Calculated properties

| compound | case | method | result |
|---|---|---|---|
| second reaction intermediate for Si–N bond cleavage by HF in the silicon nitride cluster model SiF3-NHSi(OH)3 in aqueous solution | 3 further explicit waters, etchant at 1 mol/L, associative path; at this point: adduct | B3LYP-D4/C-PCM | Si-N bond distance (bond to the leaving group) 1.935 Å |
| first intermediate in the aqueous cleavage of the Si-N bond of SiF3-NH2 (a cluster model of silicon nitride) by acid hydrolysis with H3O⁺ | 3 further explicit waters, etchant at 1 mol/L, associative path; at this point: adduct | B3LYP-D4/C-PCM | Si-N bond distance (bond to the leaving group) 1.727 Å; Si–O bond distance (new bond) 1.947 Å; bond angle between the newly attached and departing groups 86 ° |
| fourth intermediate in the aqueous cleavage of the Si-N bond of SiF3-N(SiH3)2 (a cluster model of silicon nitride) by NH2O⁻ | 3 further explicit waters, etchant at 1 mol/L, associative path; at this point: adduct | B3LYP-D4/C-PCM | Si-N bond distance (bond to the leaving group) 1.870 Å |